Simulation summary

Compound  Space group  Method  Formation enthalpy [eV atom⁻¹]
CoCrMn₇  Fmm2  MACE-MPA-0 (machine-learned potential)  0.0
GeNiZr₄  I422  DFT (PBEsol)  -0.5
stannite-type Cu₂HgSiTe₄  -  HSE06 hybrid DFT  -0.2
CuPSe  Pnma  DFT (PBEsol)  -0.1